DFT results

Crystal  System  Functional  Remark  Result
amorphous In-Ga-Zn oxide (In:Ga:Zn = 3:1:2)  O atom (neighbours Zn at 1.94 Å (which has 3 O), Zn at 1.97 Å (4 O), Zn at 1.99 Å (4 O), Zn at 2.00 Å (4 O); 3.18 Å from the defect) at an O vacancy (charge 0; the missing O was bonded to 1 In, 1 Ga and 2 Zn; nearest metals Ga at 1.8 Å, Zn at 1.9 Å, Zn at 2.4 Å, In at 2.5 Å and In at 3.4 Å), 1 eV broadening, energy scale calibrated to ZnO's measured peak  r²SCAN with half a core hole  not checked against measurements; a learned potential made the glass  peak cross-section of the O K-edge absorption (1st of 2 peaks) 1.45 Mb; peak cross-section of the O K-edge absorption (2nd of 2 peaks) 0.82 Mb
Ta2O5 (amorphous)  reaction Ta-O + NH3 → Ta-NH2 + H-O of one molecule with one Ta-O bond, transition-state structure, one representative bond of initial length 2.07 Å between the attacked Ta (bound to 6 O) and the departing O (bound to 3 Ta, at 106° and 106° to the bond)  r²SCAN+rVV10  a learned potential made the glass; other bonds change too; the attacked bond doesn't fully break; a higher saddle may lie on the way  Bader charge of the attacked Ta 2.92 e; Bader charge of the leaving O -1.30 e; Bader charge of the molecule's N -1.48 e; Bader charge of the transferred H 0.60 e